Simulation summary

Formula & Symmetry & System & Theory & Remark & Result \\
\hline
gaseous CrO2Cl & - & name: chlorodioxochromium & ωB97M-V//ωB97X-D3(BJ) & - & Cr 3d character of the vertically ionized orbital 66 %; O 2p character of the vertically ionized orbital 20 %; Cr 4s character of the vertically ionized orbital 7 %; fraction of the vertically ionized orbital outside the occupied free-atom shells 4 %; rms radius of the orbital vacated by ionization without geometry relaxation 1.2 Å \\
amorphous indium zinc oxide with an atomic In:Zn ratio of 2:1 & - & Zn atom (bonded to 4 O at 1.93 to 2.13 Å), undefected host, quenched structure no. 2 & r2SCAN & such values missed their lab check; a learned potential made the glass & C_Q (e²qQ/h) of ⁶⁷Zn -28.5 MHz; asymmetry parameter η of the electric field gradient tensor 0.31 \\
the gas-phase oxidative addition RuH2(PF3)3 + H2 → RuH4(PF3)3 & - & - & ωB97X-D3(BJ) & a species has a lower, rearranged form & r(H···H) in the product, broken bond 1.90 Å; Mayer bond order between the formerly bonded H atoms in the product 0.05; Ru-H distance (shorter new bond in the product) 1.62 Å; Ru-H Mayer bond order (shorter new bond in the product) 0.82; Ru-H distance (longer new bond in the product) 1.64 Å; Ru-H Mayer bond order (longer new bond in the product) 0.76 \\
bare Cu(111) & - & Mo atom (in Cl3MoO; bonded to O and 3 Cl, and to 3 Cu of the surface) of reacted MoOCl4 (split into Cl3MoO (on Cu) and Cl (on Cu)), coverage 1.14 per nm² & r2SCAN+rVV10 & other products may be lower & r(Mo-O) 1.70 Å; min. Mo-Cl bond distance 2.30 Å; longest Mo–Cl bond 2.53 Å; shortest Mo–Cu bond length to the surface 2.49 Å; maximum Mo–Cu bond distance to the substrate 3.23 Å; height relative to the topmost heavy atom of the surface before adsorption 2.2 Å \\
oxidative attack of HOCl on the Si–Si bond of Si(OH)3–SiH3 (a cluster representing silicon) in water & - & single-step oxidation in 1 M etchant, 3 extra water molecules treated explicitly & ωB97M-V/SMD//B3LYP-D4 & this method missed its lab check & ΔE_elec of the reactant complex vs. separated reactants -35.9 kJ/mol; electronic energy of the transition state relative to the separated reactants (2 Si-O bonds form, Si-Si breaks, O-Cl breaks and 3 H transfers) 20.8 kJ/mol; ΔE_elec of the product complex vs. separated reactants -532.3 kJ/mol \\
amorphous Al2O3 with 7.2 OH/nm² & - & reaction O-H* + HfCp2Me2 → O-Hf(C5H5)2Me* + CH4 (HfCp2Me2 = bis(cyclopentadienyl)dimethylhafnium), supercell area of 1.11 nm² & ωB97M-V//r2SCAN+rVV10 & r2SCAN+rVV10 missed its lab check on barriers; includes a surface proton's move; one patch of a glass that a learned potential made; the slab has a lower form & activation barrier relative to the adsorbed state 0.43 eV \\
amorphous In-Ga-Zn oxide (In:Ga:Zn = 4:1:1) & - & O atom (neighbours Ga at 1.83 Å (which has 5 O), Zn at 1.94 Å (5 O), Zn at 2.10 Å (5 O), In at 2.17 Å (6 O)), defect-free, quenched sample 2, 1 eV broadening, energy scale calibrated to ZnO's measured peak & r2SCAN with half a core hole & such values missed their lab check; a learned potential made the glass & O K-edge onset energy (σ = 0.25 Mb) 532.02 eV; centre of gravity of the oxygen K-edge X-ray absorption spectrum over 528–548 eV 539.45 eV; O K-edge XANES peak energy (peak 1 of 4) 533.8 eV; position of the 2nd of 4 oxygen K-edge absorption peaks 535.7 eV; O K-edge XANES peak position (peak 3 of 4) 538.6 eV; energy of the 4th of 4 peaks in the oxygen K-edge X-ray absorption spectrum 542.0 eV \\
monolayer PtS2 on a polar monolayer of α-In2Se3-type Ga2S3 & - & 1×1 on 1×1 cells, the polar layer strained to fit, the polar layer's dipole towards PtS2, which lies on its fourfold side & HSE06 on r2SCAN+rVV10 geometries & not checked against measurements & valence band maximum at 0.27 of the way from Γ to M relative to the upper vacuum level -5.812 eV; layer-projected weight of the valence band maximum (VBM) on layer 1 from the bottom 100 %; layer-projected weight of the valence band maximum (VBM) on layer 2 from the bottom 0.00 %; CBM energy vs. the upper vacuum level (at 0.46 of Γ→M) -4.346 eV; proportion of the conduction-band-edge state localised in layer 1 from the bottom 2 %; proportion of the conduction-band-edge state localised in layer 2 from the bottom 98 % \\
MgO & Fm-3m & interstitial Na & DD-RSH-CAM & this charge state isn't settled & nearest-neighbor Na-O distance (charge state +1) 1.95 Å; nearest-neighbor Na-O distance (charge state 0) 1.96 Å \\
the reaction Ru(C6H6)(tmm)* → Ru(C6H6)* + tmm* on Ru(0001) & - & tmm: trimethylenemethane & harmonic transition-state theory on rev-vdW-DF2 & this method missed its lab check on barriers; the path may rise further; only an estimate, as no saddle converged & log10 of the forward rate constant in s⁻¹ at 200 °C -5.6; log10 of the forward rate constant in s⁻¹ at 300 °C -2.6; log10 of the forward rate constant in s⁻¹ at 400 °C -0.5; log10 of the reverse rate constant in s⁻¹ at 300 °C, per site at unit coverages -26.3; log10 of the reactive uptake coefficient per gas-surface collision at T = 300 °C -4.0 \\
slab model of the antipolar orthorhombic Pbca HfO2 (100) surface (free-standing, 6 cation layers) & - & Miller indices referred to a 10.0 × 5.2 × 5.0 Å cell, 3 H2O adsorbed per 26 Å² surface cell on each side & r2SCAN+rVV10 & not checked against measurements; some molecules are loosely bound and turn easily; sensitive to the arrangement of H; the k-mesh can miss a band edge & electron affinity (EA) based on the bulk conduction band edge, averaged over the top and bottom surfaces 2.97 eV \\
wurtzite GaN alloyed with In at 50% of the cation sites & - & stress-free, Ga24In24N48 SQS supercell, one configuration & HSE06 & the same calculation in r2SCAN+rVV10 missed its lab check & optical dielectric constant normal to the c-axis 5.88; ε_∞,∥ 6.06 \\
β-Si3N4(0001) surface with 6.0 NH2 and 6.0 NH groups per nm² & - & Hf atom (in C7H13HfN2; bonded to 2 N and 5 C, and to N of the surface) of the adsorbed product of the step N-Hf(C5H5)(NMe2)2* + NH3 → N-Hf(C5H5)(NH2)(NMe2)* + HNMe2 (earlier: HfCp(NMe2)3 binds at N-H and loses NMe2 as HNMe2), adsorbate coverage of 0.67 per nm² & r2SCAN on r2SCAN+rVV10 geometries & the product may have lower forms & net Bader charge of the hafnium atom in the ground state 2.32 e; Hf Bader charge (core-hole state, incl. hole charge) 2.30 e; core-hole-induced increase in the adsorbate's Bader electron count (overestimates CT) 0.29 \\
electron-impact dissociative attachment of SbCl3(OH2) gas forming SbCl2(OH2) and Cl⁻ & - & - & r2SCAN-D4//ωB97X-D3(BJ) & not checked against measurements & 0 K thermochemical limit for the reaction -0.10 eV \\
AuIn2 & Fm-3m & (111) single crystal, in-plane transport perpendicular to [10-1], fully diffuse surface scattering (p = 0) & r2SCAN + a Boltzmann size-effect model & not checked against measurements; its bulk resistivity comes from a calculation that missed its lab check & ρ(295 K) of a square wire, w = h = 5 nm 29.5 μΩ-cm; ρ(295 K) of a square wire, w = h = 10 nm 18.6 μΩ-cm; ρ(295 K) of a square wire, w = h = 20 nm 13.0 μΩ-cm \\
bare (10-10) face of GaN & - & surface Ga atom (bonded to 3 N, and to C of the adsorbate; 0.2 Å above the adsorbate-free surface's top heavy atom) beside reacted SiMe3(NMe2) (split into C4H12NSi (on Ga and N) and CH3 (on Ga)), adsorbate coverage of 1.01 per nm² & PBEsol ΔSCF on r2SCAN+rVV10 geometries & its lab check passed, but had no case like this; its calibration, in a metal, may not carry over; other products may be lower & gallium 2p3/2 ionisation energy referred to the adsorbate-free surface's vacuum level after calibration against a single measured line 1121.85 eV \\
polar orthorhombic (Pca21) Hf0.5Zr0.5O2 with N on 1.56% of the anion sites and F on 1.56% of the anion sites & - & stress-free, Hf16Zr16O62NF SQS supercell, one configuration & r2SCAN+rVV10 & - & average effective coordination number of N 3.9; average bond length of N 2.113 Å; average effective coordination number of F 3.0; average bond length of F 2.252 Å \\
a-InGaZnO (In:Ga:Zn = 1:1:2) & - & O atom (bonded to 1 Ga and 2 Zn; 2.52 Å from the defect) at interstitial H (charge -1; as H on metal; nearest metals Zn at 1.7 Å, Ga at 1.7 Å, Zn at 2.9 Å, Zn at 3.0 Å and In at 3.3 Å) & r2SCAN & such values missed their lab check; a learned potential made the glass; usually not the lowest form at this charge; includes a lasting rearrangement of the glass & nuclear quadrupole coupling constant C_Q of ¹⁷O -2.26 MHz; asymmetry parameter η of the electric field gradient tensor 0.69 \\
second transition state (TS2) in the mechanism by which HF cleaves the Ga–O bond of GaF2(H2O)-OGa(OH)2(H2O) (a cluster representing Ga2O3) in water & - & 3 further explicit waters, etchant at 1 mol/L, a path on which the metal first binds the new group; at this point: Ga-O breaks & ωB97M-V/SMD//B3LYP-D4 & - & Ga–O(leaving group) Wiberg bond index 0.06; IAO atomic charge at the Ga centre 1.44 e; IAO charge on the leaving O -0.85 e \\
amorphous InGaZnO4 (cooled at 3 K/ps) & - & Ga atom (bonded to 4 O; 2.86 Å from the defect) at an O vacancy (charge 0; the missing O was bonded to 1 Ga and 2 Zn; nearest metals Ga at 1.4 Å, Zn at 1.8 Å, Zn at 1.9 Å, Ga at 2.9 Å and Ga at 3.0 Å) & HSE06 on r2SCAN geometries & such values missed their lab check; a learned potential made the glass & ⁷¹Ga C_Q -13.9 MHz \\
an isolated pair of neutral K and V atoms & - & lowest electronic state found, relative to the separate atoms & scalar-relativistic Hartree-Fock & not checked against measurements & interaction potential at an internuclear distance of 1.1 Å 59.06 eV; interaction potential at an internuclear distance of 1.2 Å 41.76 eV; interaction potential at an internuclear distance of 1.3 Å 29.90 eV; interaction potential at an internuclear distance of 1.4 Å 21.34 eV; interaction potential at an internuclear distance of 1.5 Å 15.26 eV; interaction potential at an internuclear distance of 1.6 Å 11.04 eV \\
amorphous In-Ga oxide (In:Ga = 2:1) & - & O atom (neighbours Ga at 1.94 Å (which has 5 O), In at 2.01 Å (5 O), In at 2.06 Å (4 O); 3.83 Å from the defect) at interstitial H (charge -1; as H on metal; nearest metals In at 1.9 Å, In at 1.9 Å, In at 2.8 Å, In at 3.0 Å and In at 3.3 Å) & r2SCAN ΔSCF & not checked against measurements; a learned potential made the glass; usually not the lowest form at this charge; includes a lasting rearrangement of the glass; without the cell's charged background, about 0.2 eV higher per unit of positive charge & O 1s core-level binding energy shift relative to the O average in the defect-free film -0.32 eV \\
pair of neutral Br and Cs atoms in vacuum & - & head-on impact, CM-frame energies, lowest electronic state obtained & scalar-relativistic Hartree-Fock & not checked against measurements & closest-approach distance at 1000 eV 0.693 Å; closest-approach distance at 3000 eV 0.4849 Å \\
GaAs & F-43m & Ga-site C in the core of the 30° Ga-core Shockley partial, Burgers vector 1/6⟨112⟩, line along ⟨110⟩, glide plane (111), core structure: glide set, with its core atoms paired along the line, one defect per 16.0 Å of line & HSE06 on r2SCAN geometries & the same calculation in r2SCAN missed its lab check in Si; includes the potential of a charged line, which depends on the cell & dislocation binding energy for a Fermi level 0.42 eV above the valence band maximum, positive if attractive 1.35 eV; dislocation binding energy for a Fermi level 1.27 eV above the valence band maximum, positive if attractive 1.41 eV \\
interstitial hydrogen in amorphous indium gallium zinc oxide (In:Ga:Zn = 3:1:1) & - & E_F = E_CBM, μ = ½E(H2) & HISS & a learned potential made the glass; the activation energy is too high, to judge by measurements & standard deviation across samples of the minimum formation energy plus long-range diffusion barrier, charge +1 0.15 eV \\
surface reaction Mo(OH)Cl3_ads → MoOCl3_ads + H_ads on single-crystal Mo(110) & - & - & optB88-vdW//rev-vdW-DF2 & the same calculation in rev-vdW-DF2 missed its lab check & forward activation barrier from the adsorbed reactant 0.94 eV \\
2-atom silver nucleus on the clean distorted cubic TaN(100) surface & - & prior to any reaction with the substrate & PBEsol & the same calculation in r2SCAN+rVV10 missed its lab check; a soft, vacancy-free slab, unlike the real crystal & energy of the heaped or upright form less the flat-lying form 0.88 eV \\
bare Co(0001) & - & reaction Hf(NMe2)4 → C8H23HfN4* + H* (by C-H scission; Hf(NMe2)4 = tetrakis(dimethylamido)hafnium) at a full inhibitor layer of acetic acid (bound by AcOH → C2H3O2* + ½ H2; 6.8 per nm²), 1.47 nm² cell & rev-vdW-DF2//r2SCAN+rVV10 & not checked against measurements; a product has no bond to the surface, and might desorb; the inhibitors move aside, over an unknown barrier & ΔE, separated reactants → adsorbed products 0.52 eV \\
polar orthorhombic (Pca21) HfO2 with Ca on 6.25% of the cation sites and compensating vacancies on 3.12% of the O sites & - & (111) film at +2% biaxial strain, one quasi-random Hf30Ca2O62 cell & LDA & not checked against measurements & theoretical VBM–CBM gap (counting any defect levels) 3.63 eV \\
gaseous Mg(NH2)(NEt2)⁺ & - & doublet, cation of: amido(diethylamido)magnesium & ωB97X-D3(BJ) & - & shortest centre–ligand Mg–N bond distance 1.852 Å; longest Mg–N distance from the central atom to a ligand 2.046 Å; angle between two Mg–N bonds 180 ° \\
YAl3N4 & Cm & substitutional manganese on the yttrium site, atomically ordered alloy & r2SCAN & - & Mn local moment for q = 0 (PAW sphere) 3.58 μ_B; Mn local moment for q = -1 (PAW sphere) 4.20 μ_B \\
slab model of the antipolar orthorhombic Pbca ZrO2 (100) surface (free-standing, 5 cation layers) & - & Miller indices referred to a 10.1 × 5.3 × 5.1 Å cell, clean surface & HSE06 on r2SCAN+rVV10 geometries & not checked against measurements; it may have no barrier to the lower form; only metastable; the k-mesh can miss a band edge & depth of the valence band maximum below the higher of the two surface vacuum levels 8.11 eV; ionization potential (IP) at the face with the lower vacuum level 8.01 eV; electron affinity E_ea of the termination with the higher vacuum energy 3.25 eV; E_vac − E_CBM on the side where the vacuum level is lower 3.16 eV; theoretical VBM–CBM gap (counting any surface states) 4.85 eV \\